Calculated properties

According to DFT-PBEsol, H diffusion along the (10-13)[1-210] symmetric tilt grain boundary in hcp Ru (remark: the same calculation in r2SCAN missed its lab check) has an energy difference between substitutional H and the most stable state of H there of 1.97 eV and an energy penalty for interstitial occupancy by H relative to its most stable state there of 0.00 eV.
At the RPBE level, H diffusion along the Rh(111)/Ta-terminated WC-type TaN(0001) coincidence interface (matched at 16:13 surface cells, rotated by 13.9°, TaN strained by 1.5% and 1.5%) (remark: the same calculation in r2SCAN missed its lab check; an idealized interface) shows an energy difference between substitutional H and the most stable state of H there of 1.34 eV and an energy penalty for interstitial occupancy by H relative to its most stable state there of 0.00 eV.
According to RPBE, H migration along a Σ3 [1-10](112) symmetric tilt boundary of bcc-Mo (remark: the same calculation in r2SCAN missed its lab check) has an energy difference between substitutional H and the most stable state of H there of 2.01 eV and an energy penalty for interstitial occupancy by H relative to its most stable state there of 0.00 eV.
At the RPBE+D4 level, H diffusion along the coincidence interface of Cu(111) with two sheets of graphene (matched at 12:13 surface cells, rotated by 16.1°, graphene strained by -1.5% and -1.5%) (remark: the same calculation in r2SCAN missed its lab check; an idealized interface) shows an energy difference between substitutional H and the most stable state of H there of 1.23 eV and an energy penalty for interstitial occupancy by H relative to its most stable state there of 0.00 eV.